Simulation summary

At the HSE level, Hg2MgSeTe2 (space group P3m1, no. 156) (on the lattice of CdHg2SeTe2) shows a computed energy gap of 0.28 eV. At the r2SCAN+SOC level, AsLa3PSe (space group C2/c, no. 15) shows a computed energy gap of 0.00 eV. According to HSE, AsGa6P5 (space group P-4m2, no. 115) has a computed energy gap of 2.15 eV. At the optPBE-vdW level, CuRh3 intermetallic (space group I4/mmm, no. 139) (on the lattice of IrRh3) shows a computed energy gap of 0.00 eV.